Within HSE06, CuNi4Sc in F-43m, no. 216 (P = 4 GPa) is found to have a lowest zone-center optical phonon frequency (negative if imaginary) of 122.3 cm⁻¹.
Cs2H2FCl3 in Fmm2 was studied in PET-MAD-S 1.6+D3(BJ) (machine-learned potential), where its lowest zone-center optical phonon frequency (negative if imaginary) equals 30.51 cm⁻¹.